Simulation summary

Calculations on the Ti interstitial (Ti$_{\mathrm{i}}$) in ZB GaAs (charge +1, spin 3/2, about Td symmetry, nucleus: As with 4 Ga at 2.45 to 2.46 Å, 6.34 Å from the atom with the most spin, mean of 24 alike) with DFT-HSE06 yield a quadrupole coupling constant e²qQ/h of ⁷⁵As of -3.30 MHz, an asymmetry of the EFG tensor of 0.83, a site spin magnetisation (Voronoi-cell integration) of 0.003 electrons and an atomic p spin population ρ$_{p}$ (PAW sphere) of 0.001 electrons.